Computed values

Crystal, Space group, Case, Functional, Remark, CBM effective mass [m0]
CuMn₂InTe₄, "I-42m, no. 121", -, DFT (PBEsol), -, 0.65
CH₄N₂S, "P2₁/c, no. 14", P = 4 GPa, r2SCAN+D4, -, 1.32
NaCu₂VS₄, "P-42m, no. 111", -, DFT (PBEsol), -, 2.78
In₃Al₃P₄As₂, "P3m1, no. 156", "biaxial ε∥ = +2%, (0001) plane", MS0, -, 0.11
YZrNO₂, "I2₁2₁2₁, no. 24", -, DFT (PBEsol), -, 0.55
GaAl₂As₃, "P3m1, no. 156", "biaxial ε∥ = +2.4%, (0001) plane", r2SCAN meta-GGA, -, 0.12
C₆H₆N₂O₄S, "Cc, no. 9", -, r2SCAN+D3(BJ), doubtful, 5.43
Ba₄NiNbO₈, "Cmmm, no. 65", -, r2SCAN meta-GGA, -, 0.90
B2CS, I-42d, -, mBEEF, -, 0.36
LiCa2AgCl6, R3, at 2 GPa, DFT-LDA, -, 0.47
Rb₂PdH₆, "Fm-3m, no. 225", "biaxial ε∥ = +0.5%, (001) plane", DFT (PBEsol), doubtful, 0.71
cubic CaSiO₃ perovskite, -, "-4.5% strain along [001], no Poisson relaxation", PBEsol+D3, -, 0.58
Ag2GeS3, Cc, +3% biaxial strain in the (001) plane, DFT-LDA, -, 0.09
Cu₂GeSe₃, "Cmc2₁, no. 36", -, BLYP+U, doubtful: the gap is so narrow that the bands may be inverted, 0.05
C₁₈H₁₂N₄, "P-1, no. 2", -, SCC-DFTB+LJ (tight binding), doubtful, 4.89
HfAl₂F₈, "C2/m, no. 12", "under biaxial strain of +2% in the (010) plane, other dimensions fixed", HSE06 hybrid DFT, doubtful, 5.09
C₄H₁₀F₄GeS₂, "P2₁/c, no. 14", -, rVV10, doubtful, 4.24
ScBr₂I, "C2/m, no. 12", "biaxial ε∥ = -1.2%, (001) plane", TASK, doubtful, 1.90
Al₄BP₅, "I-4m2, no. 119", -, LAK, -, 0.41
BaCdAsF, "P4/nmm, no. 129", under uniaxial strain of +1.5% in the [001] direction, PBEsol+D3(BJ), -, 0.25
SrCuSF, "P4/nmm, no. 129", under uniaxial strain of -3.6% in the [001] direction, MS2, -, 0.36
AlGaTe₂, "Cm, no. 8", "biaxial ε∥ = -1.5%, (001) plane", rVV10, doubtful, 0.25
CsKLaBiTe₄, "P2/m, no. 10", -, HSE06 hybrid DFT, doubtful, 0.24
Ga₂S₂ClI, "Pmm2, no. 25", -, rev-vdW-DF2, -, 0.96
KAsHf₂O₆, "Amm2, no. 38", P = 6 GPa, DFT (PBEsol), -, 1.10
Sr₃N₂, "C2/m, no. 12", under uniaxial strain of +3% in the [100] direction, DFT (PBEsol), -, 0.22
SnW3S7Te, P3m1, -, HSE06+D3(BJ), -, 0.36
Ba₂CdZnO₂S₂, "P3m1, no. 156", -, TASK, -, 0.34
GaAlSe₂, "I4/mcm, no. 140", -, vdW-DF-C09, doubtful: the gap is so narrow that the bands may be inverted, 0.31
2H-YCuO₂, -, -, vdW-DF-cx, doubtful, 0.73
Ca₄MgCdP₂As₂, "Cm, no. 8", "biaxial ε∥ = -0.5%, (001) plane", r2SCAN meta-GGA, -, 0.40
SrCdSCl₂, "P2/m, no. 10", -, HSE06 hybrid DFT, -, 0.27